Calculated properties

DFT-r2SCAN predicts that Ir2Mg3PtY3 in #189 has a minimum Mg–Pt interatomic distance of 2.70 Å, a minimum Mg–Ir interatomic distance of 2.80 Å and a minimum Y–Ir interatomic distance of 2.98 Å.
DFT-r2SCAN gives Cu3S8V4 in #8 a CIELAB lightness of 66, a color coordinate a* of -1, a CIELAB yellow-blue coordinate b* of 6 and a metric chroma C*_ab of 6.
DFT-r2SCAN predicts that F7Na3Pa in #8 has a minimum Pa–F interatomic distance of 2.21 Å and a minimum Na–F interatomic distance of 2.26 Å.
DFT-r2SCAN gives Fe3NbTi2 in #123 a maximum ρλ over the transport axes of 9.49 ×10⁻¹⁶ Ω m² and a spin polarisation of the current of 31 %.
r2SCAN+rVV10 gives C34H20F4O2 in P-1 a mean atoms-in-molecules (AIM) charge on C of 0.11 e, a mean atoms-in-molecules (AIM) charge on H of 0.07 e, a mean atoms-in-molecules (AIM) charge on O of -1.18 e and a mean atoms-in-molecules (AIM) charge on F of -0.69 e.
DFT-r2SCAN gives Rb2AuF6 in C2/m a hole effective mass along the b axis of 24 m_e.
r2SCAN+rVV10 predicts that Cs3S8Sc3Zr in #166 has an absolute value of the nuclear quadrupole coupling constant of scandium of 3.47 MHz, a highest-frequency Sc NQR line of 0.728 MHz, an electric field gradient V_zz at Zr of 1.44 ×10²¹ V/m², an asymmetry parameter η of the Zr EFG tensor of 0.00, an absolute value of the nuclear quadrupole coupling constant of zirconium of 6.13 MHz and a highest-frequency Zr NQR line of 1.84 MHz.
DFT-r2SCAN predicts that O9Pa3Pu2 in #119 has a magnetic moment at the Pu site of 4.51 μ_B.
DFT-r2SCAN predicts that GaMnPd5 in #123 has a Drude plasma energy ħΩ_p of 3.90 eV, a root mean square (RMS) electron velocity on the Fermi surface of 4.54 ×10⁵ m/s, a λ × ρ_0 of 17.0 ×10⁻¹⁶ Ω m², a plasma frequency along the direction where it is lowest of 3.75 eV, a largest principal plasma frequency of 3.98 eV and a figure of merit ρλ along the optimal transport axis of 16.1 ×10⁻¹⁶ Ω m².
DFT-r2SCAN gives Rh5Zn2Zr in #139 a Zr 4d orbital occupancy per atom of 2.9, a DOS-weighted average of E − E_F over occupied Zr 4d states of -2.85 eV, a Rh 4d orbital occupancy per atom of 8.4, a DOS-weighted average of E − E_F over occupied Rh 4d states of -2.45 eV, a Zn 3d orbital occupancy per atom of 10 and a DOS-weighted average of E − E_F over occupied Zn 3d states of -7.01 eV.
DFT-r2SCAN predicts that AgNiTi in #107 has a minimum Ti–Ni interatomic distance of 2.51 Å and a minimum Ti–Ag interatomic distance of 2.69 Å.
r2SCAN+U shifted to the HSE06 gap gives MnO8P2W in #11 a theoretical absorption threshold measured from the band-gap energy of 0.44 eV, a direct-transition absorption onset at α = 10 × 10⁴ cm⁻¹ of 5.32 eV, an absorption coefficient at 589 nm from direct transitions of 0.10 per μm and an ideal solar conversion efficiency of a 0.5 micron thick PV cell without phonon-assisted absorption of 7.5 %.